DFT results

According to CCSD(T)-corrected RPA+rSE//r²SCAN+rVV10, EtSH adsorbed on α-cristobalite SiO2(101) with 4.9 F per nm² (coverage 0.61 per nm², intact) (remark: not checked against measurements) has an adsorption energy (negative if bound) of -0.31 eV.